DFT results

1. amorphous oxide of In and Ga in the atomic ratio 3:1, In atom (neighbours O at 2.14, 2.20, 2.21, 2.33, 2.41 and 2.48 Å; H at 1.84 Å; nearest metal In at 3.33 Å; 1.84 Å from the defect) at interstitial H (charge -1; as H on metal; nearest metals In at 1.8 Å, In at 2.0 Å, Ga at 2.8 Å, In at 3.0 Å and Ga at 3.7 Å): LAK on r2SCAN geometries (remark: such values missed their lab check, which had only other elements; a learned potential made the glass; usually not the lowest form at this charge) C_Q (e²qQ/h) of ¹¹⁵In 209 MHz, EFG asymmetry parameter η 0.63
2. protolytic elimination of HCl from WCl6 + CH3OH to form W(CH3O)Cl5 in the gas phase: PW6B95-D3(BJ)//ωB97X-D3(BJ) (remark: the same calculation in ωB97M-V missed its lab check on transition metals' reaction enthalpies) heat of reaction ΔH at 298 K -56.0 kJ/mol
3. Ca3Ti2O7 (Ruddlesden-Popper), (001) film at +2% biaxial strain, space group Cmc21, the ideal Ruddlesden-Popper cell's axes a ≤ b: DFT-PBEsol (remark: the same calculation in PBEsol on the r2SCAN+rVV10 structure missed its lab check) aa component of the electronic dielectric tensor 5.22, b-axis optical permittivity 5.22, optical-frequency dielectric constant for E ∥ c 5.13
4. amorphous In-Ga-Zn oxide (In:Ga:Zn = 10:1:1), In atom (bonded to 5 O; 3.64 Å from the defect) at interstitial H (charge -1; as a hydroxyl; nearest metals In at 2.6 Å, Ga at 2.6 Å, Ga at 2.8 Å, In at 2.8 Å and In at 3.1 Å): DFT-r2SCAN (remark: not checked against measurements; a learned potential made the glass; it may ionize in a larger cell; metals trap two of the electrons, and in HSE06 such forms are almost never as stable as charge +1; includes a lasting rearrangement of the glass; without the cell's charged background, about 0.2 eV higher per unit of positive charge; with the core hole its sign may differ) initial-state contribution to the In 1s binding energy shift from the average over In atoms in the defect-free film 0.52 eV, initial-state ΔBE(In 1s) vs. the same atom without the defect 0.31 eV
5. S-doped Σ5 (001) twist grain boundary in fcc Cu, 1 solute atom per 0.64 nm²: DFT-r2SCAN (remark: only its sign was checked against measurements) Rice-Wang strengthening energy per solute atom (positive = strengthening, negative = embrittling), solute in its most stable site on either fracture surface -2.12 eV, change in the Griffith work of interfacial separation due to the solute (most stable site on either fracture surface) -0.53 J m⁻²
6. transition state in the aqueous oxidation of the Si-H bond of SiH3-H by H2O2, 3 further explicit waters, etchant at 1 mol/L, one-step oxidation; at this point: Si-O forms, H-O forms, Si-H breaks and O-O breaks: ωB97M-V/SMD//B3LYP-D4 Wiberg index of the scissile Si–H bond to the leaving group 0.69, IAO partial charge of the central Si 0.74 e, IAO atomic charge on the departing H atom -0.14 e, Wiberg bond order (WBO) of the forming silicon–oxygen bond 0.41
7. unsaturated bond on a Si atom bonded to three other Si atoms, close to the interface of HfO2 on Si(001), 0.6 Å deep in Si, interface 1, top HfO2/Si(001) interface: DFT-HSE06 (remark: one site in one model; a nearby site is lower; a lower state of another sort isn't counted; this method failed its lab check) defect level for the vertical transition from charge +1 to 0, measured from the silicon valence band edge 0.34 eV, ionic relaxation energy in charge state 0 after a vertical transition from charge state +1 0.29 eV, mass-weighted displacement ΔQ between charge states +1 and 0 3.0 amu^½ Å
8. a-InGaZnO (In:Ga:Zn = 5:1:6), In atom (bonded to 6 O; to 5 O without the defect; 2.49 Å from the defect) at interstitial H (charge -1; as a hydroxyl; nearest metals In at 2.5 Å, In at 2.6 Å, Zn at 2.6 Å, Zn at 2.7 Å and In at 2.9 Å): LAK on r2SCAN geometries (remark: such values missed their lab check, which had only other elements; a learned potential made the glass; it may ionize in a larger cell; metals trap two of the electrons, and in HSE06 such forms are almost never as stable as charge +1; includes a lasting rearrangement of the glass) C_Q (e²qQ/h) of ¹¹⁵In 152 MHz
9. pair of neutral Sn and Ir atoms in vacuum, lowest state found, E(AB) − E(A) − E(B): scalar-relativistic LDA (remark: not checked against measurements; lacks spin-orbit coupling, which matters here) interaction potential at an internuclear distance of 1.1 Å 189.3 eV, interaction potential at an internuclear distance of 1.2 Å 120.9 eV, interaction potential at an internuclear distance of 1.3 Å 76.98 eV, interaction potential at an internuclear distance of 1.4 Å 47.68 eV, interaction potential at an internuclear distance of 1.5 Å 28.62 eV, interaction potential at an internuclear distance of 1.6 Å 16.21 eV
10. Hf0.5Zr0.5O2 (polar orthorhombic Pca2₁) doped with Ca on 3.12% of the cation sublattice and charge-balanced by vacancies on 1.56% of O sites, (001) film, -2% biaxial strain, Zr16Hf15CaO63 SQS cell, homogeneous polarization switching with polar and spacer layers interchanged: r2SCAN+rVV10 (remark: this method missed its lab check; real films switch at far lower fields) intrinsic Ec from the steepest slope of the path (forward) 10.8 MV/cm, backward intrinsic coercive field (maximum-slope estimate from the switching path) 10.3 MV/cm
11. [1-100] symmetric tilt grain boundary with boundary plane (22-41) in hcp Os: PBEsol + Landauer transport (remark: the same calculation in r2SCAN missed its lab check) resistance-area product 0.718 fΩ m², electron reflection coefficient R (mean) 46.6 %, areal Landauer conductance 0.6494 ×10¹⁵ S/m²
12. fluorinated (-111)-oriented slab of monoclinic HfO2 with 18.3 × 10¹⁴ fluorine atoms per cm², reaction Hf(acnac)* + F* + Hacnac(g) → Hf(acnac)2* + HF(g) (acnac = 4-iminopent-2-en-2-olate) at a top Hf atom (originally bonded to already come out onto the surface, 6.3 Å from its site, and has 6 F), rebuilt surface structure, A_cell = 1.31 nm²: HSE06-D3(BJ)//r2SCAN+rVV10 (remark: not checked against measurements; the surface has many rebuilt forms, and lower ones may exist; the surface is metastable, as it has a lower form) reaction energy for uptake of the ligand -0.96 eV
13. SiH3F adsorbed on Si-terminated IrSi(011) (axes b < a < c): r2SCAN+rVV10//rev-vdW-DF2 (remark: the same calculation in rev-vdW-DF2 missed its lab check; some starts fell apart, so it may be short-lived) adsorbate binding energy (negative = attractive) -0.37 eV, formation energy relative to HF(g), SiH4(g) and H2(g) -1.52 eV
14. Br_S in free-standing monolayer 2H-MoS2: DFT-HSE06 (remark: a further charge may be stable) stable charge state at midgap Fermi level 1 e, upper limit of the stable charge-state range 1 e, lowest stable charge state 0.00 e
15. Ti(cyclo[CCHCHCHCH])(CH3)2Cp adsorbed on Si-terminated TiSi(210) (axes b < c < a): RPBE//rev-vdW-DF2 (remark: the same calculation in rev-vdW-DF2 missed its lab check) ΔEf (vs. Ti(s), CH4(g), H2(g)) 13.98 eV
16. tetragonal Ti2N in P42/mnm, H diffusing interstitially, highest TS for [001] diffusion, H–Ti coordination number 6: DFT-r2SCAN q_Bader(H) -0.76 e, H Bader volume 6.2 Å^3
17. freestanding (100)-oriented ZrO2 thin film 6 cation layers thick, cut from the ferroelectric orthorhombic Pca2_1 phase, polar axis c, 1×2 cell, bare, doped with 1 Si for Zr per 51 Å² cell, dopants in the outermost cation layer: one-shot HSE06 on r2SCAN+rVV10 orbitals and geometries (remark: not checked against measurements) silicon doping energy ΔE for film + SiO2 (α-cristobalite) → doped film + ZrO2 (monoclinic) -0.036 eV per Si
18. H-covered InP(110) at a coverage of 16.3 H atoms/nm², starting from the clean surface, reaction 1/2 H2(g) → H(surface), 1.47 nm² supercell: HSE06//r2SCAN+rVV10 (remark: r2SCAN+rVV10 missed its lab check on metals; a rebuilt layer, which a real surface needn't reach) integral reaction energy at this coverage, averaged from zero coverage -0.01 eV, average reaction energy from 12.2 per nm² to this coverage 0.10 eV
19. loss of F⁻ from C2F on gas-phase electron attachment to leave neutral C2, parent molecule: fluoroethynyl radical: CCSD(T)//ωB97X-D3(BJ) (remark: not checked against measurements) 0 K thermochemical threshold energy 1.31 eV
20. the reaction CC(O)O* → CO2* + C* on Ru(0001): r2SCAN+rVV10//rev-vdW-DF2 (remark: not checked against measurements) reaction energy with each species adsorbed separately -0.50 eV
21. a-InGaZnO (In:Ga:Zn = 4:1:1), In atom (bonded to 6 O at 2.14 to 2.30 Å) (the lower in coupling of 2 such), defect-free, melt-quenched sample 4: DFT-r2SCAN (remark: such values missed their lab check, which had only other elements; a learned potential made the glass; the sign means little, as η is near 1) C_Q (e²qQ/h) of ¹¹⁵In -100 MHz, EFG asymmetry parameter η 0.96
22. Ge(100)-(2×1):Cl with one Cl on each dimer atom, etch step (*Ge)2GeCl2 + HCl(g) → (*Ge)GeCl3 + *GeH (HCl breaking the Ge-Ge back bond; once the site has reacted with 1 Cl2), 1.28 nm² supercell: HSE06-D3(BJ)//r2SCAN+rVV10 (remark: not checked against measurements; includes the strain of a crowded layer) reactant adsorption energy before reaction (negative means binding) -0.17 eV, product energy with respect to the separated reactants -0.51 eV
23. FeSi-type RuSi in P213, interstitial Ti: HSE06 + a hydrogenic model with r2SCAN's band mass (remark: an unsure finite-size correction; a lower state may be missing; the guest may have taken a host atom's site; spin-orbit coupling matters here, and is left out; less sure for a partly filled d or f shell; a level near a band edge may be too shallow; this method missed its lab check) (+/2+) CTL above the VBM 0.71 eV, (+/2+) CTL below the CBM 0.04 eV
24. the gas-phase reaction Co(acac)(C2H4)2 → Co(acac)(C2H4) + C2H4, acac: acetylacetonato: a collision-limit estimate on r2SCAN-D4//PBE0-D3(BJ) (remark: not checked against measurements; a ground state's spin is unsure) maximum possible log10 k∞ at 200 °C, k∞ in s⁻¹ 10.8, maximum possible log10 k∞ at 300 °C, k∞ in s⁻¹ 12.1, maximum possible log10 k∞ at 400 °C, k∞ in s⁻¹ 13.0